## ZnBeO2 (space group Pna21), gap: HSE06, wavelength: 589, thickness: 500
an independent-particle absorption spectrum (r2SCAN, shifted to HSE06's gap) results
calculated energy of the absorption threshold above the fundamental gap: 0.04 eV
index of refraction at 589 nm: 1.84
birefringence at a wavelength of 589 nm: 0.026

## orthorhombic BeSiAs2 (space group #26), gap: HSE06, wavelength: 589, thickness: 500
an independent-particle absorption spectrum (r2SCAN, shifted to HSE06's gap) results
calculated energy of the absorption threshold above the fundamental gap: 0.63 eV
index of refraction at 589 nm: 3.34
birefringence at a wavelength of 589 nm: 0.128

## monoclinic Li4Re4O7SF16 (space group #6), gap: HSE06, wavelength: 589, thickness: 500
an independent-particle absorption spectrum (r2SCAN, shifted to HSE06's gap) results
calculated energy of the absorption threshold above the fundamental gap: 0.19 eV
index of refraction at 589 nm: 1.97
birefringence at a wavelength of 589 nm: 0.227

## triclinic Be3Ga7AlI16 (space group #1), gap: HSE06, wavelength: 589, thickness: 500
an independent-particle absorption spectrum (r2SCAN+rVV10, shifted to HSE06's gap) results
calculated energy of the absorption threshold above the fundamental gap: 0.19 eV
index of refraction at 589 nm: 2.49
birefringence at a wavelength of 589 nm: 0.053

## rock-salt BaS (space group Fm-3m), gap: HSE06, wavelength: 589, thickness: 500
an independent-particle absorption spectrum (r2SCAN, shifted to HSE06's gap) results
calculated energy of the absorption threshold above the fundamental gap: 0.14 eV
polarization anisotropy of the absorption onset: 0.00 eV
optical absorption coefficient α at 589 nm: 0.00 per μm
maximum theoretical power conversion efficiency (PCE) of a solar absorber layer 500 nm thick: 2.2 %
index of refraction at 589 nm: 2.18
birefringence at a wavelength of 589 nm: 0.000
measured: refractive index = 2.155 (B1, rock salt, at 589 nm)

## monoclinic Cd(IO3)2 (space group #15), gap: HSE06, wavelength: 589, thickness: 500
an independent-particle absorption spectrum (r2SCAN+rVV10, shifted to HSE06's gap) results
calculated energy of the absorption threshold above the fundamental gap: 0.46 eV
polarization anisotropy of the absorption onset: 0.32 eV
optical absorption coefficient α at 589 nm: 0.00 per μm
maximum theoretical power conversion efficiency (PCE) of a solar absorber layer 500 nm thick: 0.0 %
index of refraction at 589 nm: 2.19
birefringence at a wavelength of 589 nm: 0.240

## hexagonal CsCdPO4 (space group #173), gap: HSE06, wavelength: 589, thickness: 500
an independent-particle absorption spectrum (r2SCAN+rVV10, shifted to HSE06's gap) results
calculated energy of the absorption threshold above the fundamental gap: 0.88 eV
polarization anisotropy of the absorption onset: 0.08 eV
optical absorption coefficient α at 589 nm: 0.00 per μm
maximum theoretical power conversion efficiency (PCE) of a solar absorber layer 500 nm thick: 0.0 %
index of refraction at 589 nm: 1.65
birefringence at a wavelength of 589 nm: 0.031

## MgB2H2F6 (space group P-3), gap: HSE06, wavelength: 589, thickness: 500
an independent-particle absorption spectrum (r2SCAN, shifted to HSE06's gap) results
calculated energy of the absorption threshold above the fundamental gap: 0.29 eV
polarization anisotropy of the absorption onset: 0.41 eV
optical absorption coefficient α at 589 nm: 0.00 per μm
maximum theoretical power conversion efficiency (PCE) of a solar absorber layer 500 nm thick: 0.0 %
index of refraction at 589 nm: 1.35
birefringence at a wavelength of 589 nm: 0.005